formula, symmetry, case, theory, result
La3LuO6, "R-3, rhombohedral", "nitrogen at the oxygen position (site 1 of 2), 1 in 24", hybrid DFT (HSE06), a 10.08 Å; lattice parameter c 11.74 Å; average distance from the dopant site to its 4 nearest neighbors 2.462 Å; change in average atomic volume 0.427 %
ZrTiCu2Si4, "P4mm, tetragonal", -, DFT (r2SCAN), a 3.631 Å; lattice parameter c 8.813 Å; crystal density 5.408 g/cm³; mean distance to the closest neighbouring atom 2.508 Å; average distance from Zr to its 12 nearest neighbors 2.875 Å
Cd2Sn2PSb3, "C2, monoclinic", "indium at the tin position, 1 in 8", DFT (r2SCAN), a 14.09 Å; unit-cell edge length b 6.406 Å; lattice parameter c 6.348 Å; average distance from the dopant site to its 4 nearest neighbors 2.760 Å; change in average atomic volume -0.306 %
PdIn, "Pm-3m, cubic", "iron at the palladium position, 1 in 16", DFT (r2SCAN), a 3.264 Å; average distance from the dopant site to its 8 nearest neighbors 2.800 Å; change in average atomic volume -0.342 %
CaFe2BiO6, R3, -, DFT (r2SCAN), a 5.460 Å; lattice parameter c 13.36 Å
Rh3Sn4, "R-3m, rhombohedral", "cobalt at the rhodium position (next to 2 Rh and 6 Sn), 1 in 12", DFT (r2SCAN), a 4.108 Å; lattice parameter c 28.65 Å; average distance from the dopant site to its 8 nearest neighbors 2.669 Å; change in average atomic volume -0.733 %
Ni3Si, Pm-3m, "Ti substituting for Si, 1 in 8", DFT (r2SCAN), a 3.478 Å; average distance from the dopant site to its 12 nearest neighbors 2.494 Å; change in average atomic volume 1.168 %
A15 Cr3Rh, Pm-3n, "Hf substituting for Rh, 25% Hf", DFT (PBEsol), a 4.627 Å; average distance from the dopant site to its 12 nearest neighbors 2.667 Å; change in average atomic volume 3.571 %
RuAl5, "I4/mcm, tetragonal", -, DFT (r2SCAN), a 6.392 Å; lattice parameter c 9.706 Å
Ti2AlC, "R-3m, rhombohedral", -, DFT (r2SCAN), a 3.056 Å; lattice parameter c 20.66 Å
Cd8S2Se5Te, "Cm, monoclinic", "nitrogen at the sulfur position (site 2 of 2), 1 in 4", DFT (r2SCAN), a 29.18 Å; unit-cell edge length b 4.211 Å; lattice parameter c 7.492 Å; average distance from the dopant site to its 4 nearest neighbors 2.183 Å; change in average atomic volume -3.112 %
HfNi2B2, "I4/mmm, tetragonal", -, DFT (r2SCAN), a 3.406 Å; lattice parameter c 8.701 Å; crystal density 10.45 g/cm³; mean distance to the closest neighbouring atom 2.073 Å; min. internuclear distance 1.762 Å